Computed values

[HSE06 on r2SCAN+rVV10 geometries] layered hexagonal (held flat) AlN with In on 8.33% of the cation sites, clamped to the wurtzite phase's (0001) plane at -1% biaxial strain, one quasi-random Al44In4N48 cell (remark: not checked against measurements): valence-band edge referenced to that of the wurtzite film, with anion-site alignment = 1.32 eV, conduction band minimum relative to that of the wurtzite film, aligned at the anions = 0.68 eV
[HSE06 on r2SCAN+rVV10 geometries] layered hexagonal (held flat) AlN with B on 8.33% of the cation sites, clamped to the wurtzite phase's (0001) plane at -2% biaxial strain, one quasi-random Al44B4N48 cell (remark: not checked against measurements): valence-band edge referenced to that of the wurtzite film, with anion-site alignment = 0.86 eV, conduction band minimum relative to that of the wurtzite film, aligned at the anions = 0.00 eV
[HSE06 on r2SCAN+rVV10 geometries] layered hexagonal (held flat) GaN, clamped to the wurtzite phase's (0001) plane at +3% biaxial strain (remark: not checked against measurements): valence-band edge referenced to that of the wurtzite film, with anion-site alignment = 0.35 eV, conduction band minimum relative to that of the wurtzite film, aligned at the anions = 0.34 eV
[HSE06 on r2SCAN+rVV10 geometries] layered hexagonal GaN doped with 8.33 cat% La, held flat, epitaxial constraint: wurtzite-phase (0001), biaxial strain +3%, single quasirandom configuration, Ga₄₄La₄N₄₈ (remark: not checked against measurements): valence-band edge referenced to that of the wurtzite film, with anion-site alignment = 0.29 eV, conduction band minimum relative to that of the wurtzite film, aligned at the anions = 0.21 eV
[HSE06 on r2SCAN+rVV10 geometries] layered hexagonal AlN doped with 4.17 cat% B, held flat, epitaxial constraint: wurtzite-phase (0001), biaxial strain +2%, single quasirandom configuration, Al₄₆B₂N₄₈ (remark: not checked against measurements): valence-band edge referenced to that of the wurtzite film, with anion-site alignment = 1.17 eV, conduction band minimum relative to that of the wurtzite film, aligned at the anions = 0.55 eV
[HSE06 on r2SCAN+rVV10 geometries] hexagonal layered AlN with the atomic layers fixed flat, epitaxial constraint: wurtzite-phase (0001), biaxial strain -2% (remark: not checked against measurements): valence-band edge referenced to that of the wurtzite film, with anion-site alignment = 1.71 eV, conduction band minimum relative to that of the wurtzite film, aligned at the anions = 0.81 eV
[HSE06 on r2SCAN+rVV10 geometries] layered hexagonal (held flat) AlN with Sc on 41.7% of the cation sites, clamped to the wurtzite phase's (0001) plane at +3% biaxial strain, one quasi-random Al28Sc20N48 cell (remark: not checked against measurements): valence-band edge referenced to that of the wurtzite film, with anion-site alignment = 0.61 eV, conduction band minimum relative to that of the wurtzite film, aligned at the anions = -0.26 eV
[HSE06 on r2SCAN+rVV10 geometries] layered hexagonal (held flat) GaN with Sc on 25% of the cation sites, clamped to the wurtzite phase's (0001) plane at 0% biaxial strain, one quasi-random Ga36Sc12N48 cell (remark: not checked against measurements): valence-band edge referenced to that of the wurtzite film, with anion-site alignment = 0.72 eV, conduction band minimum relative to that of the wurtzite film, aligned at the anions = 0.28 eV
[HSE06 on r2SCAN+rVV10 geometries] layered hexagonal AlN doped with 16.7 cat% Gd, held flat, epitaxial constraint: wurtzite-phase (0001), biaxial strain -1%, single quasirandom configuration, Al₄₀Gd₈N₄₈ (remark: not checked against measurements; 4f levels left out): valence-band edge referenced to that of the wurtzite film, with anion-site alignment = 0.83 eV, conduction band minimum relative to that of the wurtzite film, aligned at the anions = -0.26 eV
[HSE06 on r2SCAN+rVV10 geometries] layered hexagonal AlN doped with 33.3 cat% Sc, held flat, epitaxial constraint: wurtzite-phase (0001), biaxial strain -2%, single quasirandom configuration, Al₃₂Sc₁₆N₄₈ (remark: not checked against measurements): valence-band edge referenced to that of the wurtzite film, with anion-site alignment = 1.61 eV, conduction band minimum relative to that of the wurtzite film, aligned at the anions = -0.71 eV
[HSE06 on r2SCAN+rVV10 geometries] planar-constrained hexagonal h-AlN with 8.33% of the cations replaced by Ca and 8.33% by Si, epitaxial constraint: wurtzite-phase (0001), biaxial strain +2%, single quasirandom configuration, Al₄₀Ca₄Si₄N₄₈ (remark: not checked against measurements): valence-band edge referenced to that of the wurtzite film, with anion-site alignment = 0.74 eV, conduction band minimum relative to that of the wurtzite film, aligned at the anions = 0.77 eV
[HSE06 on r2SCAN+rVV10 geometries] layered hexagonal AlN doped with 33.3 cat% Gd, held flat, epitaxial constraint: wurtzite-phase (0001), biaxial strain 0%, single quasirandom configuration, Al₃₂Gd₁₆N₄₈ (remark: not checked against measurements; 4f levels left out): valence-band edge referenced to that of the wurtzite film, with anion-site alignment = 0.61 eV, conduction band minimum relative to that of the wurtzite film, aligned at the anions = -0.43 eV
[HSE06 on r2SCAN+rVV10 geometries] layered hexagonal (held flat) GaN with La on 16.7% of the cation sites, clamped to the wurtzite phase's (0001) plane at +2% biaxial strain, one quasi-random Ga40La8N48 cell (remark: not checked against measurements): valence-band edge referenced to that of the wurtzite film, with anion-site alignment = 0.20 eV, conduction band minimum relative to that of the wurtzite film, aligned at the anions = 0.01 eV